DFT results

The (11-20) facet of Ti<sub>4</sub>ZnGeC<sub>2</sub> (space group P-6m2) (6.1 Å slab) was studied in DFT (LDA) (remark: doubtful: it includes the strain energy of another functional's geometry), where its surface energy per unit area equals 2.6 J/m^2. The (11-20) facet of CoCu (space group R-3m) (6.2 Å slab) was studied in PET-OMat-S (machine-learned potential), where its surface energy per unit area equals 2.1 J/m^2. The (0001) surface of La2Pd6B (space group R-3m) (15.4 Å film) was studied in SevenNet-0 (machine-learned potential) (remark: doubtful), where its surface energy per unit area equals 0.7 J/m^2. The (11-20) facet of GdCuGe (space group P6<sub>3</sub>/mmc) (4.2 Å slab) was studied in DFT-HSE06 (remark: doubtful: it includes the strain energy of another functional's geometry), where its surface energy per unit area equals 1.4 J/m^2.